Simulation summary

manganese vanadium oxide MnVO<sub>4</sub> (Cmcm)
functional: r2SCAN+U
effective mass of electrons along the crystallographic c axis: 1.2 mₑ
electron effective mass along [010]: 4.2 mₑ

cesium actinium plutonium sulfide Cs<sub>2</sub>AcPuS<sub>4</sub> (P2/m)
functional: r2SCAN+rVV10
electron effective mass along [010]: 2.8 mₑ
effective electron mass at 15° to the [101] direction: 18 mₑ

struvite-type RbMgAsO<sub>4</sub>·6H<sub>2</sub>O
functional: r2SCAN+rVV10
effective electron mass in the a direction: 0.50 mₑ
effective mass of electrons along the crystallographic c axis: 0.51 mₑ
electron effective mass along [010]: 0.53 mₑ

C<sub>8</sub>H<sub>14</sub>N<sub>2</sub>O<sub>7</sub> (P-1)
functional: r2SCAN+rVV10
m<sub>e</sub>* at 16° from a: 14 mₑ
conduction-band effective mass 19° off the ac-plane normal: 28 mₑ